Simulation summary

Crystal, Symmetry, System, observed, Theory, Remark, Result
PtNiGeSi, P2₁/m, -, -, PET-OMat-S (machine-learned potential), -, energy of formation -0.47 eV per atom
RuRh, R-3m, -2.25% biaxial strain in the (11-20) plane, -, DFT (PBE), -, "mean Fermi velocity 6.004 10⁵ m/s; energy relative to the unstrained cell 29.13 meV/atom; mean in-plane stress, positive in tension -15.21 GPa"
Sb (elemental antimony), P6₃/mmc, -, Sb (rhombic): density = 6.62 g/cm³, DFT (PBE), -, density 6.701 g/cm³; mean distance to the nearest neighbour 3.138 Å; lattice constant a 4.137 Å; lattice constant c 4.071 Å; shortest distance from Sb to another atom 3.138 Å
MgZn2O3, Cm, -, -, DFT (PBEsol), -, mean distance from the Mg site to its 4 nearest neighbours 1.968 Å
Cs2Ni2Cl3I3, Cm, -0.5% uniaxial strain along [001], -, DFT (PBE), -, lattice constant a 13.68 Å; lattice constant b 8.032 Å; lattice constant c 6.381 Å; density 4.135 g/cm³; mean distance to the nearest neighbour 2.775 Å; shortest distance from I to its first shell of neighbours 2.751 Å
LaAlS₃, I4̄m2, using the LaAlSe₃ cell parameters, -, DFT (PBEsol), -, mean distance to the nearest neighbour 2.610 Å; mean distance from the S site to its first shell of neighbours 2.661 Å
ZrNbN₂, P4/mmm, under biaxial strain of -3.6% in the (110) plane, -, SevenNet-l3i5 (machine-learned potential), without LO-TO splitting, top optical phonon 587 cm⁻¹
Hf3ZrSe8, C2/m, -2% biaxial strain in the (100) plane, -, PBE+D3(BJ), -, volume 23.5 Å³ per atom